Simulation summary

Within PET-MAD-S 1.6 (machine-learned potential), PdAu3 [Fm-3m] (remark: doubtful: the cell and its end members may not have kept one structure) is found to have an energy of mixing from Au and Pd in the Im-3m structure of -71.33 meV/atom.

Within WC, PdAu [Pm-3m] (remark: doubtful: it includes the strain energy of another functional's geometry) is found to have an energy of mixing from Au and Pd in the Im-3m structure of -100.8 meV/atom.